Calculated properties

1. TaWSi4 (space group Cmmm), (010) surface, 4.0 Å film: GGA-PBEsol mean distance to the nearest neighbour 2.512 Å, distance between the film's outermost nuclei 2.470 Å, shortest distance between two atoms 2.470 Å
2. B20 MnSi (001) surface, t_film = 8.9 Å: r²SCAN (remark: doubtful: it includes the strain energy of another functional's geometry) surface energy 1.83 J/m²
3. WMoS3Se (space group P3m1), Fe substituting for Mo, 1 in 4: GGA-PBE net spin moment of the cell 2.036 μB, largest spin moment on one atom 1.924 μB
4. LaPd2AsP (space group I4mm, No. 107): GGA-PBEsol (remark: doubtful: it includes the strain energy of another functional's geometry) energy of mixing from LaPd2As2 and LaPd2P2 in the I4/mmm structure 0.913 meV/atom
5. Sn2SeS3, neutral Sn-on-Se antisite in a sheet, 36-atom cell, from the pure elements: GGA-PBE formation energy 1.15 eV
6. orthorhombic tridymite (SiO2) (space group C2221), (110) surface, 13.1 Å film: GGA-PBE electron affinity 4.73 eV [experiment: SiO2 (amorphous): electron affinity 0.9 eV (298 K)]
7. MnCrGa2 (110) surface (space group Fm-3m, No. 225), t_film = 6.2 Å: LDA density of states within about 0.2 eV of the Fermi level 0.872 states/eV per atom, spin polarisation near the Fermi level -9.63 %, largest spin moment on one atom 2.508 μB
8. ordered Mg0.5Zn0.5Te (11-20) surface (space group R3m, No. 160), t_film = 4.4 Å: HSE06@PBE electron affinity 2.76 eV
9. AuAlC2N4 (space group C2/m, No. 12): GGA-PBE elastic Debye temperature 413.8 K
10. MgAg (space group R-3m, No. 166), v_Mg^{0}, 32-atom supercell, Ag-rich conditions: SevenNet-l3i5 (machine-learned potential) formation energy 0.60 eV
11. LaFeSi (100) surface (space group P4/nmm, No. 129), t_film = 4.0 Å: GGA-PBE (remark: doubtful) density of states within about 0.2 eV of the Fermi level 1.383 states/eV per atom
12. WC-type MoP (11-20) surface, t_film = 11.2 Å: vdW-DF-C09 work function 4.62 eV
13. SiC7 (space group P-43m): PET-OMat-S (machine-learned potential) highest zone-centre vibration of the computed cell 1197 cm⁻¹, energy of mixing from Si and C in the Fd-3m structure 419.6 meV/atom
14. ordered Sn0.5Ge0.5O2 (space group P21/c, No. 14): MACE-MPA-0 (machine-learned potential) volume 10.2 Å³ per atom
15. rutile TiO2, Hf_Ti, 1-in-8 replacement: GGA-PBE calculated widest gap near the Fermi level 2.010 eV, calculated gap between filled and empty levels 2.010 eV [experiment: undoped TiO2 (rutile, P42/mnm): band gap 3.03 eV (bulk)]
16. PtPdNi2Si2 (space group P3m1, No. 156): LDA density of states within about 0.2 eV of the Fermi level 0.400 states/eV per atom, shear modulus (Hill average) 51.45 GPa, Young's modulus (Hill average) 140.4 GPa, elastic constant C11 315.5 GPa, elastic constant C12 190.1 GPa, elastic constant C13 149.5 GPa